Calculated properties

Calculations on a Si atom (bonded to 4 Si at 2.36 to 2.37 Å; 4.1 Å from the defect's centre; 0.7 Å into the Si from the interface) at interstitial H (charge +1; 1.3 Å into the Si from the interface) in a stack of fully strained Si on Si0.75Ge0.25(001) with HSE06 (remark: one small model of the interface) yield a ground-state IAO charge of Si of 0.00 e. Calculations on the Mn-B pair (Mn_i–B_Si) in diamond cubic silicon [Fd-3m, no. 227] (charge 0, Cs but nearly C3v symmetry, local vibrational mode: the highest of 3) with RPBE at r²SCAN's lattice yield a harmonic mode frequency ω (64-site supercell, Brillouin zone sampled at one point) of 651 1/cm. Calculations on (La, Sc) co-doped Ruddlesden-Popper Sr4Ti3O10 (1 La on Sr sites and 1 Sc on Ti sites per 2 formula units) (lowest-energy configuration found, zero stress, space group P1) with PBEsol (remark: not checked against measurements; the Ruddlesden-Popper cell can't hold tilts that may lower it) yield a lowest optical phonon frequency ω(Γ) for the 34-atom cell with no LO-TO correction of 52 1/cm and a frequency of the hardest optical Γ mode in the 34-atom cell with no LO-TO correction of 794 1/cm. Calculations on an H atom (of a hydroxyl; nearest O at 0.970 and 2.51 Å; its O has Ga at 1.95 Å (which has 3 O), Zn at 2.05 Å (4 O)) at interstitial H (charge -1; as a hydroxyl; nearest metals Ga at 2.5 Å, Zn at 2.6 Å, Zn at 2.7 Å, Ga at 2.7 Å and Ga at 3.6 Å) in amorphous Ga-Zn-O with Ga:Zn = 1:1 with HSE06 on r²SCAN geometries (remark: such values missed their lab check, which had only other elements; a learned potential made the glass; metals trap two of the electrons; includes a lasting rearrangement of the glass) yield a ²H quadrupolar coupling constant (C_Q) of 0.291 MHz and an electric-field-gradient (EFG) asymmetry η of 0.05. With r²SCAN+rVV10//rev-vdW-DF2, we obtain for the conversion of cyclo[C(CH3)CH2CH2CH2CH]* to cyclo[C(CH3)CH2CH2CHCH]* plus H* on the (210)-oriented, Si-terminated HfSi slab (axes b < c < a) (remark: not checked against measurements) a ΔE_rxn (species adsorbed separately) of 0.48 eV. Calculations on an In atom (bonded to 5 O; 2.50 Å from the defect) at interstitial H (charge -1; as a hydroxyl; nearest metals Ga at 2.3 Å, In at 2.5 Å, In at 2.5 Å, In at 2.8 Å and Ga at 3.1 Å) in amorphous In-Ga-O with In:Ga = 1:2 with r2SCAN (remark: not checked against measurements; a learned potential made the glass; metals trap two of the electrons, and in HSE06 such forms are almost never as stable as charge +1; includes a lasting rearrangement of the glass; without the cell's charged background, about 0.2 eV higher per unit of positive charge; with the core hole its sign may differ) yield an initial-state ΔBE(In 1s) vs. the In mean in the defect-free film of -0.31 eV and an initial-state ΔBE(In 1s) vs. the same atom without the defect of -0.19 eV. Calculations on orthorhombic antipolar ZrO2 (space group No. 61, Pbca) containing calcium on 6.25% of its cation sites and charge-balancing oxygen vacancies on 3.12% of its O sites (polar-phase (001) in-plane lattice, ε∥ = +2%, this phase in its lowest-energy epitaxial orientation, single quasirandom Zr30Ca2O62 supercell) with PBEsol (remark: not checked against measurements) yield a min(apc, bpc, cpc) of 4.974 Å, a pseudocubic lattice parameter bpc, with apc ≤ bpc ≤ cpc of 5.180 Å and a pseudocubic long-axis length of 5.310 Å. With r²SCAN ΔSCF on r²SCAN+rVV10 geometries, we obtain for an N atom (in C6H19N3OTa; bonded to 2 C and Ta; N-C 1.46 Å, N-Ta 1.98 Å; one of 2 alike) of the adsorbed product of the step O-Ta(NMe2)4* + H2O → O-Ta(NMe2)3(OH)* + HNMe2 (earlier: Ta(NMe2)5 binds at O-H and loses NMe2 as HNMe2) on (101) face of alpha-cristobalite SiO2 carrying 4.9 hydroxyls per square nanometre as single silanols (coverage 0.61 × 10¹⁴ cm⁻²) (remark: not checked against measurements; the product may have lower forms) a ΔBE(N 1s) referenced to N with 2 C neighbors and one Ta neighbor in gaseous Ta(NMe2)5, 5-atom average of 1.15 eV, an initial-state contribution to the N 1s core-level binding-energy shift relative to N bonded to 2 C and Ta in gaseous Ta(NMe2)5, averaged over 5 such atoms of 1.60 eV and a ΔEFS, final-state part of the N 1s CLS referenced to N bound to 2 C and Ta in gaseous Ta(N(CH3)2)5, mean of 5 such atoms of -0.45 eV. Calculations on the gas-phase protolysis Ru(C2H5)Cp(CO)2 + PH3 → Ru(C2H5)(PH2)(CO)2 + CpH with transition-state theory with Eckart tunneling on ωB97M-V//ωB97X-D3(BJ) (remark: this method missed its lab check on rates) yield a base-10 logarithm of the limiting high-pressure rate constant k∞ in cm³ molecule⁻¹ s⁻¹ at 100 °C of -36.3, a base-10 logarithm of the limiting high-pressure rate constant k∞ in cm³ molecule⁻¹ s⁻¹ at 200 °C of -31.5, a base-10 logarithm of the limiting high-pressure rate constant k∞ in cm³ molecule⁻¹ s⁻¹ at 300 °C of -28.4 and a base-10 logarithm of the limiting high-pressure rate constant k∞ in cm³ molecule⁻¹ s⁻¹ at 400 °C of -26.1. Calculations on HCOOH* dissociation to COOH* and H* on the Rh(211) surface with 1.7 preadsorbed EtCp ligands per nm² (slab area 1.78 × 10⁻¹⁴ cm² per cell) with r²SCAN+rVV10//rev-vdW-DF2 (remark: the same calculation in rev-vdW-DF2 missed its lab check on clean surfaces' barriers; the slab's lower magnetic state isn't used; the clean surface's cell may differ in width) yield a TS energy shift, covered minus clean surface, gas-referenced of 0.01 eV. Calculations on Be on Ga's site next to In on Ga's site in β-Ga2O3 [C2/m] (charge 0, spin 1/2, on the Ga site with 4 O at a mean 1.84 Å and the Ga site with 6 O at a mean 2.00 Å, about C1 symmetry, nucleus: Ga with 6 O at 1.91 to 2.10 Å, 2.1 Å from the atom with the most spin) with DD-PBE0 on HSE06 geometries (remark: the isotropic part lacks core polarization) yield a ⁶⁹Ga isotropic hyperfine coupling of -43.2 MHz and a ⁶⁹Ga anisotropic hyperfine parameter b (A∥ = a + 2b) of -0.53 MHz. Calculations on Nb_2 on graphene (best structure from the search, no reaction with the substrate) with r²SCAN+rVV10 (remark: this method missed its lab check) yield a binding energy per atom relative to isolated adatoms (positive = bound) of 1.23 eV, an energy required to detach a single atom from the cluster onto the bare surface as an isolated adatom of 2.47 eV, a formation energy per atom with respect to bulk metal of 4.22 eV and an average binding energy per atom of the supported cluster, free-atom reference (positive = bound) of 2.54 eV. With PW6B95-D3(BJ)//ωB97X-D3(BJ), we obtain for the gas-phase protolysis Si(CH3)3(N(CH3)2) + CH3C(O)OH → Si(CH3)2(N(CH3)2)(OC(CH3)(O)) + CH4 a ΔH of reaction at 298 K of -122.6 kJ/mol. Calculations on three-step thermal Ni ALD on Ni(111) with Ni(iPr-dad)2 as the precursor, then HI, then H2 as co-reactants (doses: 10 Pa for 2 s then 100 Pa for 10 s then 100 Pa for 10 s, with 5 s purges, iPr-dad: 1,4-diisopropyl-1,4-diazabutadiene) with a mean-field microkinetic model on rev-vdW-DF2 (worse than guessing on published processes) (remark: this model missed its lab check; the model has no sink for the precursor's carbon, so any that stays limits growth; etching; that may be false, as this functional puts deposition too far uphill) yield a net growth per cycle (GPC) of Ni at 400 °C of -1.5 atoms/nm². Calculations on a Cr dopant on a Mo site (Cr_Mo) in MoC (molybdenum monocarbide) [P-6m2, no. 187] (element-rich limits at μi = μi(pure element) or where a vacancy formation energy reaches zero, other compounds neglected) with PBEsol on r²SCAN geometries (remark: not checked against measurements) yield a dissolution energy of Cr from bulk Cr (Mo-rich) of 0.67 eV and a dissolution energy of Cr from bulk Cr (C-rich) of 0.22 eV. With r²SCAN on HSE06 geometries, we obtain for the Ta-C pair (Ta_Hf–C_O) in monoclinic hafnium oxide [P21/c, no. 14] (charge 0, spin 1/2, on the O site with 4 Hf at a mean 2.20 Å, about C1 symmetry, nucleus: O with 4 Hf at 2.14 to 2.23 Å, 2.75 Å from the atom with the most spin) (remark: this charge is never the stable one; in a test radical the isotropic part was over 25% off the all-electron value) a Fermi contact hyperfine coupling a_iso of ¹⁷O of -6.31 MHz and an anisotropic ¹⁷O hyperfine coupling constant b (A∥ = a + 2b) of -3.41 MHz. Calculations on vacancy-compensated Mg-doped Pca2₁ HfO2, Mg on 3.12% of cation sites and vacancies on 1.56% of O sites (film orientation (001), biaxial strain +2%, one Hf31MgO63 SQS, switching path: uniform, polar ↔ spacer layer swap) with PBEsol (remark: the same calculation in r2SCAN+rVV10 missed its lab check; real films switch at far lower fields) yield a theoretical intrinsic coercivity from the steepest slope of the polarization-reversal path, forward of 36.4 MV/cm and an intrinsic coercive field from max. dE/dP along the path, backward switching of 27.1 MV/cm. With LAK on r²SCAN geometries, we obtain for a Ga atom (with a share of the trapped electrons; neighbours O at 1.90, 1.90 and 1.91 Å; nearest metal In at 2.76 Å; 1.7 Å from the defect) at an O vacancy holding one H (charge -1; as H on metal; the missing O was bonded to 1 In and 2 Ga; nearest metals Ga at 1.7 Å, Ga at 1.9 Å, In at 1.9 Å, In at 3.2 Å and In at 3.3 Å) in amorphous In-Ga-O with In:Ga = 2:1 (remark: such values missed their lab check; a learned potential made the glass; it may ionize in a larger cell; metals trap two of the electrons, and in HSE06 such forms are almost never as stable as charge +1) a C_Q (e²qQ/h) of ⁷¹Ga of 17.0 MHz and an electric-field-gradient (EFG) asymmetry η of 0.78. With rev-vdW-DF2, we obtain for decomposition of adsorbed Si(CH₃)₂ to adsorbed SiCH₃ and adsorbed CH₃ on the Pt(111) surface a length of the breaking Si-C bond in the transition state of 2.12 Å, an imaginary frequency of the transition state (magnitude, rigid slab) of 150 1/cm, a net Bader charge on the adsorbate in the activated complex of 1.27 e and a ΔZPE‡ (forward) of -0.01 eV. Calculations on the reaction Ti(CH3)(NH3)Cp2* → Ti(CH3)Cp2* + NH3* on N/Ti-terminated TiN(100) with rev-vdW-DF2 (remark: this method puts whole depositions too far uphill) yield a ΔE_rxn (species adsorbed separately) of -0.97 eV. With CCSD(T) with measured sublimation enthalpies and rev-vdW-DF2's formation energy of the solid, we obtain for the overall reaction 5 TiCl4(g) + 32 SiHCl3(g) ⟶ Ti5Si3(s) + 29 SiCl4(g) + 16 H2(g) a ΔrH(298 K) of -0.44 eV. With HSE06 on r²SCAN+rVV10 geometries, we obtain for a bilayer of GaSe-type GaInSe2 (Se-In-Ga-Se from the bottom) on ZrSe2 in AbC BaaB stacking (sites labeled bottom to top, uppercase for anions and lowercase for cations, strained to the same lattice parameter) (remark: not checked against measurements) a calculated band gap Eg of 1.32 eV. Calculations on the aqueous cleavage of the In-O bond of In(OH)2(H2O)-OZn(OH)(H2O)2 (a cluster model of an oxide of In, Ga, Zn or Sn, such as IGZO or ITO) by HF2⁻ (3 additional explicit water molecules, 1 M etchant, pathway in which the metal first binds the incoming group) with ωB97M-V/SMD//B3LYP-D4 (remark: this method missed its lab check; includes the metal's uptake of water; the metal may hold too few waters; forms with a further bridge, which can be much lower, were left out) yield a ΔGRC relative to isolated reactants (T = 25 °C) of -27.9 kJ/mol, a relative Gibbs energy of intermediate 1 (bond intact, new group other than H2O on the metal center, 25 °C, separated reactants = 0) of -41.0 kJ/mol and a Gibbs free energy of TS3 (2 H transfers) relative to the separated reactants at 25 °C of -18.9 kJ/mol. With optB88-vdW//rev-vdW-DF2, we obtain for Al(Me-amd)(CH3)2 surface species on Al/Sc-terminated Al3Sc(111) (Me-amd: N,N'-dimethylacetamidinate) (remark: the same calculation in rev-vdW-DF2 missed its lab check on binding energies) an adsorption Gibbs free energy ΔG_ads(T, p) at T = 200 °C and p = 10 Pa, harmonic approximation of 0.24 eV.